According to r2SCAN meta-GGA, BaSrCa2 [Cmcm] has a rigidity modulus of 8.0 GPa, a Young modulus of 19.9 GPa, a Poisson's ratio of 0.25, a volumetric mass density of 2.44 g/cm3, a bulk modulus of elasticity of 13.1 GPa and a universal anisotropy of 0.47.
According to r2SCAN+rVV10, technetium dibromide [C2/m] has a rigidity modulus of 9.3 GPa, a Young modulus of 24.4 GPa, a Poisson's ratio of 0.31, a volumetric mass density of 5.30 g/cm3, a bulk modulus of elasticity of 16.9 GPa and a universal anisotropy of 8.7.
At the r2SCAN meta-GGA level, La2TiS5 [Pnma] shows a rigidity modulus of 43.5 GPa, a Young modulus of 112 GPa, a Poisson's ratio of 0.29, a volumetric mass density of 4.77 g/cm3, a bulk modulus of elasticity of 86.6 GPa and a universal anisotropy of 0.27.
At the r2SCAN meta-GGA level, HfZr4C5 [I4/mmm] shows a rigidity modulus of 176 GPa, a Young modulus of 423 GPa, a Poisson's ratio of 0.20, a volumetric mass density of 7.73 g/cm3, a bulk modulus of elasticity of 234 GPa and a universal anisotropy of 0.01.
According to r2SCAN+U, Ag2ZnMnO4 [P2/m] has a rigidity modulus of 40.4 GPa, a Young modulus of 111 GPa, a Poisson's ratio of 0.37, a volumetric mass density of 6.90 g/cm3, a bulk modulus of elasticity of 140 GPa and a universal anisotropy of 6.1.
At the r2SCAN meta-GGA level, GdCuO3 [Pnma] shows a rigidity modulus of 61.2 GPa, a Young modulus of 159 GPa, a Poisson's ratio of 0.30, a volumetric mass density of 7.69 g/cm3, a bulk modulus of elasticity of 117 GPa and a universal anisotropy of 1.0.
According to r2SCAN meta-GGA, weberite-type Gd3NbO7 [C2221] has a rigidity modulus of 78.8 GPa, a Young modulus of 199 GPa, a Poisson's ratio of 0.27, a volumetric mass density of 7.40 g/cm3, a bulk modulus of elasticity of 136 GPa and a universal anisotropy of 0.34.
At the r2SCAN meta-GGA level, Be2SnGeP4 [I-4] shows a rigidity modulus of 61.6 GPa, a Young modulus of 149 GPa, a Poisson's ratio of 0.21, a volumetric mass density of 3.70 g/cm3, a bulk modulus of elasticity of 84.3 GPa and a universal anisotropy of 0.29.
At the r2SCAN+rVV10 level, Sc5BiSb4 [Immm] shows a rigidity modulus of 40.9 GPa, a Young modulus of 103 GPa, a Poisson's ratio of 0.26, a volumetric mass density of 6.00 g/cm3, a bulk modulus of elasticity of 71.1 GPa and a universal anisotropy of 1.0.
According to r2SCAN meta-GGA, AgZn2GaO4 [I-42m] has a rigidity modulus of 27.8 GPa, a Young modulus of 78.1 GPa, a Poisson's ratio of 0.40, a volumetric mass density of 6.15 g/cm3, a bulk modulus of elasticity of 133 GPa and a universal anisotropy of 1.2.
At the r2SCAN meta-GGA level, V3Cr3Ga2 [R32] shows a rigidity modulus of 86.0 GPa, a Young modulus of 205 GPa, a Poisson's ratio of 0.19, a volumetric mass density of 6.68 g/cm3, a bulk modulus of elasticity of 112 GPa and a universal anisotropy of 0.12.
At the r2SCAN meta-GGA level, La2Ir4Ga3Al [P-4m2] shows a rigidity modulus of 43.2 GPa, a Young modulus of 118 GPa, a Poisson's ratio of 0.36, a volumetric mass density of 11.3 g/cm3, a bulk modulus of elasticity of 143 GPa and a universal anisotropy of 0.10.
At the r2SCAN meta-GGA level, Cu4AuAl [C2/m] shows a rigidity modulus of 44.8 GPa, a Young modulus of 123 GPa, a Poisson's ratio of 0.37, a volumetric mass density of 10.2 g/cm3, a bulk modulus of elasticity of 154 GPa and a universal anisotropy of 2.6.
At the r2SCAN meta-GGA level, Y3Au4Al2 [C2/m] shows a rigidity modulus of 40.3 GPa, a Young modulus of 107 GPa, a Poisson's ratio of 0.32, a volumetric mass density of 9.67 g/cm3, a bulk modulus of elasticity of 95.9 GPa and a universal anisotropy of 0.44.
At the r2SCAN meta-GGA level, TiPtSi [Pnma] shows a rigidity modulus of 105 GPa, a Young modulus of 268 GPa, a Poisson's ratio of 0.28, a volumetric mass density of 10.2 g/cm3, a bulk modulus of elasticity of 203 GPa and a universal anisotropy of 0.12.
According to r2SCAN meta-GGA, La3PtGa5O14 [P321] has a rigidity modulus of 45.5 GPa, a Young modulus of 123 GPa, a Poisson's ratio of 0.36, a volumetric mass density of 6.46 g/cm3, a bulk modulus of elasticity of 142 GPa and a universal anisotropy of 0.36.
At the r2SCAN meta-GGA level, Ti3Ta2NbC6 [C2/m] shows a rigidity modulus of 219 GPa, a Young modulus of 526 GPa, a Poisson's ratio of 0.20, a volumetric mass density of 8.70 g/cm3, a bulk modulus of elasticity of 294 GPa and a universal anisotropy of 0.04.
At the r2SCAN meta-GGA level, Hf2VB2 [P4/mbm] shows a rigidity modulus of 147 GPa, a Young modulus of 350 GPa, a Poisson's ratio of 0.19, a volumetric mass density of 10.8 g/cm3, a bulk modulus of elasticity of 186 GPa and a universal anisotropy of 0.15.
At the r2SCAN meta-GGA level, LaCoRu2B2 [Cmmm] shows a rigidity modulus of 103 GPa, a Young modulus of 265 GPa, a Poisson's ratio of 0.28, a volumetric mass density of 9.07 g/cm3, a bulk modulus of elasticity of 204 GPa and a universal anisotropy of 0.11.
At the r2SCAN meta-GGA level, TiAl3-type NbGa3 shows a rigidity modulus of 98.3 GPa, a Young modulus of 238 GPa, a Poisson's ratio of 0.21, a volumetric mass density of 8.00 g/cm3, a bulk modulus of elasticity of 137 GPa and a universal anisotropy of 0.16.
According to r2SCAN meta-GGA, Sc4HfP5 [Immm] has a rigidity modulus of 78.8 GPa, a Young modulus of 191 GPa, a Poisson's ratio of 0.22, a volumetric mass density of 4.60 g/cm3, a bulk modulus of elasticity of 112 GPa and a universal anisotropy of 0.34.
According to r2SCAN meta-GGA, SrNiSi [P213] has a rigidity modulus of 34.7 GPa, a Young modulus of 90.3 GPa, a Poisson's ratio of 0.30, a volumetric mass density of 4.66 g/cm3, a bulk modulus of elasticity of 75.4 GPa and a universal anisotropy of 0.14.
At the r2SCAN meta-GGA level, La3Rh8Pd [R-3m] shows a rigidity modulus of 41.6 GPa, a Young modulus of 114 GPa, a Poisson's ratio of 0.37, a volumetric mass density of 10.2 g/cm3, a bulk modulus of elasticity of 151 GPa and a universal anisotropy of 1.5.
At the r2SCAN meta-GGA level, V2Rh3Pd [Cmmm] shows a rigidity modulus of 118 GPa, a Young modulus of 304 GPa, a Poisson's ratio of 0.29, a volumetric mass density of 10.5 g/cm3, a bulk modulus of elasticity of 242 GPa and a universal anisotropy of 0.49.
At the r2SCAN meta-GGA level, Mg2Pd3Au [Cmmm] shows a rigidity modulus of 48.1 GPa, a Young modulus of 128 GPa, a Poisson's ratio of 0.33, a volumetric mass density of 9.90 g/cm3, a bulk modulus of elasticity of 128 GPa and a universal anisotropy of 1.3.
At the r2SCAN meta-GGA level, Ti9In2Ga [P4/mmm] shows a rigidity modulus of 34.3 GPa, a Young modulus of 92.4 GPa, a Poisson's ratio of 0.35, a volumetric mass density of 5.59 g/cm3, a bulk modulus of elasticity of 101 GPa and a universal anisotropy of 14.
At the r2SCAN+rVV10 level, CsAg3Se2 [C2/m] shows a rigidity modulus of 14.4 GPa, a Young modulus of 38.2 GPa, a Poisson's ratio of 0.32, a volumetric mass density of 6.65 g/cm3, a bulk modulus of elasticity of 35.8 GPa and a universal anisotropy of 1.2.
According to r2SCAN+rVV10, Cs5SiAs3 [Pnma] has a rigidity modulus of 8.3 GPa, a Young modulus of 21.6 GPa, a Poisson's ratio of 0.30, a volumetric mass density of 4.47 g/cm3, a bulk modulus of elasticity of 17.5 GPa and a universal anisotropy of 0.33.
At the r2SCAN meta-GGA level, Sr8Fe3N8 [C2/m] shows a rigidity modulus of 36.4 GPa, a Young modulus of 92.4 GPa, a Poisson's ratio of 0.27, a volumetric mass density of 4.56 g/cm3, a bulk modulus of elasticity of 65.0 GPa and a universal anisotropy of 0.18.
At the r2SCAN meta-GGA level, CaMg2In4 [I4/mmm] shows a rigidity modulus of 8.1 GPa, a Young modulus of 22.9 GPa, a Poisson's ratio of 0.41, a volumetric mass density of 5.22 g/cm3, a bulk modulus of elasticity of 43.8 GPa and a universal anisotropy of 4.8.
According to r2SCAN meta-GGA, inverse spinel magnesium indium oxide [P4122] has a rigidity modulus of 58.3 GPa, a Young modulus of 155 GPa, a Poisson's ratio of 0.33, a volumetric mass density of 6.03 g/cm3, a bulk modulus of elasticity of 155 GPa and a universal anisotropy of 0.93.
At the r2SCAN meta-GGA level, ScFe4B [P6/mmm] shows a rigidity modulus of 90.3 GPa, a Young modulus of 229 GPa, a Poisson's ratio of 0.27, a volumetric mass density of 6.26 g/cm3, a bulk modulus of elasticity of 162 GPa and a universal anisotropy of 0.03.